## diffusion of the pair of substitutional S and a vacancy on Si sites along the coincidence interface of tetragonal MoSi2(110) with bcc Ta(110), matched at 3:7 surface cells, rotated by 24.7°, Ta strained by 1.4% and -3.1%
DFT-PBEsol results
remark: the same calculation in r2SCAN missed its lab check; an idealized interface
ΔE_seg (reference: same defect in bulk MoSi2, negative = segregation favored): -1.29 eV

## diffusion of the pair of substitutional S and a vacancy on Si sites along the coincidence interface of tetragonal MoSi2(110) with N-terminated WC-type TaN(0001), surface cell ratio 4:9, misorientation 0.1°, ε1 = 2.8% and ε2 = 2.5% in TaN
DFT-PBEsol results
remark: the same calculation in r2SCAN missed its lab check; an idealized interface
ΔE_seg (reference: same defect in bulk MoSi2, negative = segregation favored): -1.19 eV